Simulation summary

| Crystal | Symmetry | Functional | Volume per atom [Å^3/atom] |
|---|---|---|---|
| PtPdSi2 | Pmn21 | PET-OMAD-S (machine-learned potential) | 15 |